monoclinic La-Ag-Al compound La3Ag4Al2 (C2/m)
functional: DFT (r2SCAN)
mean Bader basin volume (La): 23.8 Å³
mean Bader basin volume (Ag): 27.6 Å³
mean Bader basin volume (Al): 19.1 Å³

cubic calcium cobalt antimonide CaCo4Sb12 (Im-3)
functional: DFT (r2SCAN)
mean Bader basin volume (Ca): 14.8 Å³
mean Bader basin volume (Co): 13.7 Å³
mean Bader basin volume (Sb): 26.1 Å³

LaCuZn (C2/m)
functional: DFT (r2SCAN)
mean Bader basin volume (La): 23.2 Å³
mean Bader basin volume (Cu): 19.4 Å³
mean Bader basin volume (Zn): 19.8 Å³

monoclinic C6H2BrClI2 (P21)
functional: r²SCAN+rVV10
mean Bader basin volume (C): 10.7 Å³
mean Bader basin volume (H): 6.5 Å³
mean Bader basin volume (I): 42.0 Å³
mean Bader basin volume (Br): 33.3 Å³
mean Bader basin volume (Cl): 29.7 Å³

PuRuB4 (Pbam)
functional: DFT (r2SCAN)
mean Bader basin volume (Pu): 16.3 Å³
mean Bader basin volume (Ru): 13.4 Å³
mean Bader basin volume (B): 7.9 Å³

YRh2GeSi (I4mm)
functional: DFT (r2SCAN)
mean Bader basin volume (Y): 15.0 Å³
mean Bader basin volume (Rh): 18.9 Å³
mean Bader basin volume (Ge): 17.5 Å³
mean Bader basin volume (Si): 13.6 Å³

triclinic C21H16O2S (P1)
functional: r²SCAN+rVV10
mean Bader basin volume (C): 10.5 Å³
mean Bader basin volume (H): 6.6 Å³
mean Bader basin volume (O): 16.1 Å³
mean Bader basin volume (S): 24.2 Å³

orthorhombic titanium chromium silicide Ti2Cr4Si5 (Ibam)
functional: DFT (r2SCAN)
mean Bader basin volume (Ti): 9.8 Å³
mean Bader basin volume (Cr): 10.8 Å³
mean Bader basin volume (Si): 15.4 Å³

rhombohedral MnTi3(PO4)6 (R3)
functional: r²SCAN+U
mean Bader basin volume (Mn): 6.5 Å³
mean Bader basin volume (Ti): 6.7 Å³
mean Bader basin volume (P): 2.8 Å³
mean Bader basin volume (O): 15.9 Å³

tetragonal Cr-Cu-Au compound CrCuAu6 (P4/mmm)
functional: DFT (r2SCAN)
mean Bader basin volume (Cr): 11.3 Å³
mean Bader basin volume (Cu): 11.6 Å³
mean Bader basin volume (Au): 18.3 Å³

monoclinic titanium niobium carbide Ti2NbC2 (C2/c)
functional: DFT (r2SCAN)
mean Bader basin volume (Ti): 10.5 Å³
mean Bader basin volume (Nb): 15.7 Å³
mean Bader basin volume (C): 13.0 Å³

monoclinic potassium sodium zinc oxide KNaZnO2 (C2/c)
functional: DFT (r2SCAN)
mean Bader basin volume (K): 19.7 Å³
mean Bader basin volume (Na): 8.2 Å³
mean Bader basin volume (Zn): 11.6 Å³
mean Bader basin volume (O): 17.6 Å³

tetragonal barium iron silicide BaFeSi3 (I4mm)
functional: DFT (r2SCAN)
mean Bader basin volume (Ba): 23.1 Å³
mean Bader basin volume (Fe): 15.2 Å³
mean Bader basin volume (Si): 19.2 Å³

cubic ordered Hf0.75Zr0.25C (Pm-3m)
functional: DFT (r2SCAN)
mean Bader basin volume (Hf): 11.2 Å³
mean Bader basin volume (Zr): 11.2 Å³
mean Bader basin volume (C): 14.1 Å³

cubic rhodium antimonide Rh3Sb (Pm-3m)
functional: DFT (r2SCAN)
mean Bader basin volume (Rh): 15.1 Å³
mean Bader basin volume (Sb): 15.3 Å³

rhombohedral nickel telluride NiTe (R-3m)
functional: r²SCAN+rVV10
mean Bader basin volume (Ni): 13.4 Å³
mean Bader basin volume (Te): 28.5 Å³

rhombohedral calcium gadolinium bismuth oxide Ca2GdBiO6 (R3)
functional: DFT (r2SCAN)
mean Bader basin volume (Ca): 12.3 Å³
mean Bader basin volume (Gd): 14.8 Å³
mean Bader basin volume (Bi): 12.9 Å³
mean Bader basin volume (O): 15.5 Å³

Ca2Pd4GaGe3 (P-4m2)
functional: DFT (r2SCAN)
mean Bader basin volume (Ca): 13.9 Å³
mean Bader basin volume (Pd): 21.6 Å³
mean Bader basin volume (Ga): 16.3 Å³
mean Bader basin volume (Ge): 18.8 Å³

Ba3Sr4O7 (Immm)
functional: DFT (r2SCAN)
mean Bader basin volume (Ba): 23.8 Å³
mean Bader basin volume (Sr): 17.8 Å³
mean Bader basin volume (O): 17.6 Å³

rhombohedral Ag-Ga-Al compound Ag6Ga2Al3 (R-3m)
functional: DFT (r2SCAN)
mean Bader basin volume (Ag): 18.8 Å³
mean Bader basin volume (Ga): 16.2 Å³
mean Bader basin volume (Al): 12.9 Å³

monoclinic sodium chromium neptunium sulfide Na2Cr2NpS6 (C2/m)
functional: DFT (r2SCAN)
mean Bader basin volume (Na): 9.5 Å³
mean Bader basin volume (Cr): 9.9 Å³
mean Bader basin volume (Np): 18.6 Å³
mean Bader basin volume (S): 28.9 Å³

monoclinic mercury manganese tantalum selenide Hg2MnTa2Se6 (C2/m)
functional: r²SCAN+rVV10
mean Bader basin volume (Hg): 35.5 Å³
mean Bader basin volume (Mn): 11.4 Å³
mean Bader basin volume (Ta): 13.2 Å³
mean Bader basin volume (Se): 28.5 Å³

orthorhombic Hf-Cu-Zn compound HfCu6Zn6 (Immm)
functional: DFT (r2SCAN)
mean Bader basin volume (Hf): 15.1 Å³
mean Bader basin volume (Cu): 12.7 Å³
mean Bader basin volume (Zn): 13.7 Å³

MgNi2O4 (Cm)
functional: r²SCAN+U
mean Bader basin volume (Mg): 4.8 Å³
mean Bader basin volume (Ni): 8.1 Å³
mean Bader basin volume (O): 12.0 Å³

hexagonal tantalum vanadium phosphide TaVP (P-62m)
functional: DFT (r2SCAN)
mean Bader basin volume (Ta): 14.2 Å³
mean Bader basin volume (V): 10.1 Å³
mean Bader basin volume (P): 16.8 Å³

monoclinic C19H13N (C2/c)
functional: r²SCAN+rVV10
mean Bader basin volume (C): 10.7 Å³
mean Bader basin volume (H): 6.3 Å³
mean Bader basin volume (N): 16.2 Å³

monoclinic La-Mg-Sn compound La2Mg2Sn3 (C2/m)
functional: DFT (r2SCAN)
mean Bader basin volume (La): 25.9 Å³
mean Bader basin volume (Mg): 8.5 Å³
mean Bader basin volume (Sn): 47.6 Å³

orthorhombic Y-Mg-Pt compound YMgPt (Pnma)
functional: DFT (r2SCAN)
mean Bader basin volume (Y): 16.2 Å³
mean Bader basin volume (Mg): 6.9 Å³
mean Bader basin volume (Pt): 40.5 Å³

monoclinic C21H15BrO (Cc)
functional: r²SCAN+rVV10
mean Bader basin volume (C): 10.7 Å³
mean Bader basin volume (H): 6.2 Å³
mean Bader basin volume (O): 19.1 Å³
mean Bader basin volume (Br): 38.9 Å³

cubic niobium gallium germanide Nb6GaGe (Pm-3)
functional: DFT (r2SCAN)
mean Bader basin volume (Nb): 16.7 Å³
mean Bader basin volume (Ga): 17.6 Å³
mean Bader basin volume (Ge): 19.1 Å³

tetragonal Ca-La-Au compound CaLa2Au2 (P4/mbm)
functional: DFT (r2SCAN)
mean Bader basin volume (Ca): 19.8 Å³
mean Bader basin volume (La): 25.9 Å³
mean Bader basin volume (Au): 36.0 Å³

orthorhombic ordered Ga0.75Al0.25 (Imm2)
functional: DFT (r2SCAN)
mean Bader basin volume (Ga): 18.4 Å³
mean Bader basin volume (Al): 14.2 Å³